one Rh atom on free-standing monolayer h-BN with a 21.8° tilt boundary of pentagons and heptagons, with B-B bonds
functional: RPBE on r²SCAN+rVV10 geometries
remark: not checked against measurements
through-layer migration barrier for an atom landing on the upper face, relative to its landing site: 3.15 eV
E_b(bottom→top) through the sheet, referenced to the landing site: 2.29 eV

one Sb atom on free-standing monolayer h-BN with a single B vacancy
functional: HSE06+rVV10 on r²SCAN+rVV10 geometries
remark: not checked against measurements; the top is a crossing of two electronic states; leaving the opening costs more
through-sheet diffusion barrier from where the atom lands: 6.55 eV

one Sn atom on substrate-free graphene with a hexagonal six-atom vacancy whose 6 undercoordinated edge atoms are exchanged for O
functional: r²SCAN+rVV10
remark: not checked against measurements; the atom falls into the opening, which then holds it; a hop in from further out wasn't calculated
through-sheet diffusion barrier from where the atom lands: 0.00 eV

In single atom on defective free-standing 1H-MoS2 monolayer with one missing Mo atom
functional: r²SCAN+rVV10
remark: not checked against measurements; a trap on the path costs more to leave; leaving the opening costs more
through-sheet diffusion barrier from where the atom lands: 0.01 eV

isolated Ni atom on substrate-free 1H-WS2 single layer with a through-thickness S divacancy, one S atom missing from each face at the same lateral site
functional: HSE06+rVV10 on r²SCAN+rVV10 geometries
remark: not checked against measurements
through-sheet diffusion barrier from where the atom lands: 3.06 eV

one Ni adatom on free-standing monolayer 1H-MoS2 with two S vacancies, one per face at the closest possible separation, under 6% biaxial tensile strain
functional: r²SCAN+rVV10
remark: not checked against measurements; the saddle is unconfirmed; a lower path may be missing; leaving the opening costs more
through-sheet diffusion barrier from where the atom lands: 0.00 eV

one antimony atom on free-standing graphene with a single carbon vacancy whose 3 rim atoms are replaced by nitrogen
functional: HSE06+rVV10 on r²SCAN+rVV10 geometries
remark: not checked against measurements; assumes that the spin changes freely
through-sheet diffusion barrier from where the atom lands: 4.56 eV

one Mo atom on free-standing graphene with a divacancy
functional: HSE06+rVV10 on r²SCAN+rVV10 geometries
remark: not checked against measurements; leaving the opening costs more
through-sheet diffusion barrier from where the atom lands: 1.59 eV